{"formula": "Lu2Sc2AsP3", "sg": "I4/mmm", "xc": "PBE", "calculated energy band gap [eV]": 0.0}